Simulation summary

Crystal; Space group; Functional; Lowest optical phonon frequency at Γ (imaginary shown as negative) [cm⁻¹]
AgInSeTe; R3m; PBEsol; 27.18
MgCdI4; P2/m; SevenNet-0+D3(BJ) (machine-learned potential); 43.54
BaCu2Al; No. 194; PET-OMat-S (machine-learned potential); 35.13
Hf2Ti2N3; No. 12; SevenNet-0 (machine-learned potential); 99.68
VW3CN3; No. 156; PBEsol; 92.61
Ag2Cu5; No. 139; MACE-MPA-0 (machine-learned potential); 62.95
Cs2HfCl4Br2; No. 12; PET-MAD-S 1.6 (machine-learned potential); 35.78
Tl2PdClBr3; No. 38; PBEsol; 33.85
Rb5Cl4I; No. 12; PBEsol; 37.66
NbNi4Al5; P4/mmm; MACE-MPA-0 (machine-learned potential); 86.35
Hf2ZrNbN4; No. 119; PBEsol; 128.7
Mn3Co2; C2/c; PBEsol; 142.5
Ti5Rh4Pt; No. 123; PBEsol; 43.53
Ba2PtAl; No. 160; PET-MAD-S 1.6 (machine-learned potential); 49.82
V4Al5; No. 139; PET-OMat-S (machine-learned potential); 144.0
MgAc2O4; No. 139; MACE-MPA-0 (machine-learned potential); 55.98
Rb2LiCoCl6; No. 164; PBEsol; 52.61
PtAg2Cu3; No. 160; PET-OMat-S (machine-learned potential); 38.48
Ti3Co2Cu3; P-62m; PBEsol; 114.1
SrAuZnSi2; I-4m2; PBEsol; 61.66
Ga2Al3As5; No. 8; PBEsol; 69.07
Hf6CN2; P-31m; PBEsol; 110.5
MnFeCoPd; P4mm; PBEsol; 129.1
IrGeP; No. 31; PBEsol; 111.8